Simulation summary

- Ba5Mg4Si4 (I4/m): r²SCAN shortest Mg–Si distance 2.74 Å, shortest Ba–Si distance 3.36 Å
- CoNiSnZn (F-43m, #216): r²SCAN wavelength at the reflectance minimum 620 nm, reflectivity at the dip 42 %
- BeI5Y4 (C2/m, #12): r²SCAN+rVV10 reflectivity for light of wavelength 450 nm 22 %, reflectivity for light of wavelength 550 nm 21 %, reflectivity for light of wavelength 633 nm 23 %, reflectivity for light of wavelength 650 nm 23 %
- TmSc2Cu (Pnma): r²SCAN average volume per atom 22.4 A^3/atom